Calculations on Pd(NH$_{3}$)$_{2}$(OH)(H$_{2}$O)⁺ (aq) (square planar, singlet) with B3LYP-D4/C-PCM with 12 explicit outer waters yield an avg. d(Pd–NH3) of 2.042 Å, an average Pd–O(hydroxide) bond length of 2.024 Å, a mean bond length ⟨Pd–O$_{w}$⟩ of 2.090 Å, a n$_{HB}$ donated to outer-shell waters of 8 and a number of solute–outer water hydrogen bonds with the solute as acceptor of 3. Calculations on the [Pd(NH$_{3}$)(H$_{2}$O)$_{3}$]²⁺ complex in water (square planar, singlet) with B3LYP-D4/C-PCM with 12 explicit outer waters yield an avg. d(Pd–NH3) of 2.023 Å, a mean bond length ⟨Pd–O$_{w}$⟩ of 2.050 Å, a n$_{HB}$ donated to outer-shell waters of 7 and a number of solute–outer water hydrogen bonds with the solute as acceptor of 2. Calculations on the [Pd(NH$_{3}$)$_{2}$(H$_{2}$O)$_{2}$]²⁺ complex in water (square planar, singlet) with B3LYP-D4/C-PCM with 12 explicit outer waters yield an avg. d(Pd–NH3) of 2.027 Å, a mean bond length ⟨Pd–O$_{w}$⟩ of 2.075 Å, a n$_{HB}$ donated to outer-shell waters of 7 and a number of solute–outer water hydrogen bonds with the solute as acceptor of 2.